Calculated properties

crystal & system & method & remark & result \\
\hline
amorphous InGaZnO4 & Ga atom (bonded to 5 O; 2.33 Å from the defect) at an O vacancy holding two H (charge +2; as one H on metal and a hydroxyl; the missing O was bonded to 1 In and 2 Ga; nearest metals Ga at 1.9 Å, Ga at 2.1 Å, In at 2.3 Å, Zn at 2.9 Å and Zn at 3.1 Å) & r²SCAN & not checked against measurements; a learned potential made the glass; includes a lasting rearrangement of the glass; without the cell's charged background, about 0.2 eV higher per unit of positive charge; with the core hole its sign may differ & Ga 1s BE shift (initial state only) vs. mean Ga BE of the defect-free film 0.09 eV; initial-state Ga 1s core-level binding energy shift relative to the same atom in the defect-free structure 0.00 eV \\
amorphous ternary oxide containing gallium and zinc in a mole ratio of 5 to 1 & Ga atom (bonded to 4 O; 3.53 Å from the defect) at interstitial H (charge +1; as a hydroxyl; nearest metals Ga at 2.4 Å, Zn at 2.4 Å, Ga at 2.6 Å, Ga at 3.1 Å and Ga at 3.2 Å) & r²SCAN & not checked against measurements; a learned potential made the glass; without the cell's charged background, about 0.2 eV higher per unit of positive charge; with the core hole its sign may differ & Ga 1s BE shift (initial state only) vs. mean Ga BE of the defect-free film 0.29 eV; initial-state Ga 1s core-level binding energy shift relative to the same atom in the defect-free structure 0.18 eV \\
am-Ga2O3 & Ga atom (bonded to 4 O; 3.35 Å from the defect) at interstitial H (charge +1; as a hydroxyl; nearest metals Ga at 2.5 Å, Ga at 2.6 Å, Ga at 2.9 Å, Ga at 3.0 Å and Ga at 3.3 Å) & r²SCAN & not checked against measurements; a learned potential made the glass; without the cell's charged background, about 0.2 eV higher per unit of positive charge; with the core hole its sign may differ & Ga 1s BE shift (initial state only) vs. mean Ga BE of the defect-free film 0.19 eV; initial-state Ga 1s core-level binding energy shift relative to the same atom in the defect-free structure 0.03 eV \\
a-In–Ga–Zn–O with cation ratio In:Ga:Zn = 1:3:2 & Ga atom (bonded to 5 O; 3.84 Å from the defect) at an O vacancy (charge 0; the missing O was bonded to 1 Ga and 3 Zn; nearest metals Zn at 1.4 Å, Ga at 1.6 Å, Zn at 2.0 Å, Zn at 2.0 Å and Ga at 3.1 Å) & r²SCAN & not checked against measurements; a learned potential made the glass; with the core hole its sign may differ & Ga 1s BE shift (initial state only) vs. mean Ga BE of the defect-free film -0.09 eV; initial-state Ga 1s core-level binding energy shift relative to the same atom in the defect-free structure -0.06 eV \\
amorphous In-Ga oxide (In:Ga = 1:1) & Ga atom (bonded to 5 O; 3.24 Å from the defect) at an O vacancy holding one H (charge -1; as H on metal; the missing O was bonded to 3 In; nearest metals In at 1.7 Å, In at 1.9 Å, In at 2.4 Å, Ga at 3.4 Å and In at 3.4 Å) & r²SCAN & not checked against measurements; a learned potential made the glass; metals trap two of the electrons, and in HSE06 such forms are almost never as stable as charge +1; without the cell's charged background, about 0.2 eV higher per unit of positive charge; with the core hole its sign may differ & Ga 1s BE shift (initial state only) vs. mean Ga BE of the defect-free film -0.22 eV; initial-state Ga 1s core-level binding energy shift relative to the same atom in the defect-free structure 0.09 eV \\
amorphous ternary oxide containing gallium and zinc in a mole ratio of 2 to 1 & Ga atom (bonded to 5 O; 3.54 Å from the defect) at an O vacancy holding one H (charge -1; as H on metal; the missing O was bonded to 2 Ga and 1 Zn; nearest metals Ga at 1.3 Å, Ga at 2.0 Å, Zn at 2.1 Å, Ga at 3.1 Å and Ga at 3.3 Å) & r²SCAN & not checked against measurements; a learned potential made the glass; metals trap two of the electrons, and in HSE06 such forms are almost never as stable as charge +1; without the cell's charged background, about 0.2 eV higher per unit of positive charge; with the core hole its sign may differ & Ga 1s BE shift (initial state only) vs. mean Ga BE of the defect-free film 0.00 eV; initial-state Ga 1s core-level binding energy shift relative to the same atom in the defect-free structure -0.08 eV \\
a-In–Ga–Zn–O with cation ratio In:Ga:Zn = 2:1:1 & Ga atom (neighbours O at 1.81, 1.90 and 1.96 Å; H at 1.62 Å; nearest metal In at 2.99 Å; 1.62 Å from the defect) at an O vacancy holding one H (charge +1; as H on metal; the missing O was bonded to 1 In and 2 Ga; nearest metals Ga at 1.8 Å, In at 2.0 Å, Ga at 2.7 Å, Zn at 3.2 Å and In at 3.3 Å) & r²SCAN & not checked against measurements; a learned potential made the glass; without the cell's charged background, about 0.2 eV higher per unit of positive charge; with the core hole its sign may differ & Ga 1s BE shift (initial state only) vs. mean Ga BE of the defect-free film 0.51 eV; initial-state Ga 1s core-level binding energy shift relative to the same atom in the defect-free structure 0.29 eV \\
amorphous ternary oxide containing indium and gallium in a mole ratio of 1 to 2 & Ga atom (bonded to 5 O; to 6 O without the defect; 3.71 Å from the defect) at an O vacancy (charge 0; the missing O was bonded to 1 In and 2 Ga; nearest metals Ga at 1.4 Å, Ga at 2.0 Å, In at 2.1 Å, Ga at 3.4 Å and Ga at 3.4 Å) & r²SCAN & not checked against measurements; a learned potential made the glass; with the core hole its sign may differ & Ga 1s BE shift (initial state only) vs. mean Ga BE of the defect-free film 0.43 eV; initial-state Ga 1s core-level binding energy shift relative to the same atom in the defect-free structure 0.32 eV \\
a-In–Ga–Zn–O with cation ratio In:Ga:Zn = 1:2:1 & Ga atom (bonded to 4 O; 2.77 Å from the defect) at interstitial H (charge +1; as a hydroxyl; nearest metals Zn at 2.4 Å, Ga at 2.4 Å, In at 2.4 Å, Ga at 2.8 Å and In at 2.8 Å) & r²SCAN & not checked against measurements; a learned potential made the glass; without the cell's charged background, about 0.2 eV higher per unit of positive charge; with the core hole its sign may differ & Ga 1s BE shift (initial state only) vs. mean Ga BE of the defect-free film -0.25 eV; initial-state Ga 1s core-level binding energy shift relative to the same atom in the defect-free structure 0.18 eV \\
amorphous ternary oxide containing indium and gallium in a mole ratio of 3 to 1 & Ga atom (neighbours O at 1.80, 1.85 and 1.87 Å; H at 1.61 Å; nearest metal In at 3.02 Å; 1.61 Å from the defect) at an O vacancy holding two H (charge 0; as two H on metals; the missing O was bonded to 1 In and 2 Ga; nearest metals Ga at 1.8 Å, In at 2.2 Å, Ga at 2.5 Å, Ga at 2.9 Å and Ga at 3.5 Å) & r²SCAN & not checked against measurements; a learned potential made the glass; with the core hole its sign may differ & Ga 1s BE shift (initial state only) vs. mean Ga BE of the defect-free film 0.24 eV; initial-state Ga 1s core-level binding energy shift relative to the same atom in the defect-free structure 0.61 eV \\
a-In–Ga–Zn–O with cation ratio In:Ga:Zn = 1:3:6 & Ga atom (bonded to 4 O; 3.66 Å from the defect) at an O vacancy holding one H (charge -1; as H on metal; the missing O was bonded to 2 Ga and 2 Zn; nearest metals Ga at 1.8 Å, Ga at 2.2 Å, Zn at 2.4 Å, Zn at 2.6 Å and Zn at 2.9 Å) & r²SCAN & not checked against measurements; a learned potential made the glass; metals trap two of the electrons, and in HSE06 such forms are almost never as stable as charge +1; without the cell's charged background, about 0.2 eV higher per unit of positive charge; with the core hole its sign may differ & Ga 1s BE shift (initial state only) vs. mean Ga BE of the defect-free film 0.31 eV; initial-state Ga 1s core-level binding energy shift relative to the same atom in the defect-free structure 0.17 eV \\
a-In–Ga–Zn–O with cation ratio In:Ga:Zn = 2:1:2 & Ga atom (neighbours O at 1.82, 1.91, 1.95, 1.95 and 2.25 Å; nearest metal Zn at 2.98 Å), defect-free quenched configuration #2 & r²SCAN & not checked against measurements; a learned potential made the glass & Ga 1s BE shift (initial state only) vs. mean Ga BE of the defect-free film 0.10 eV \\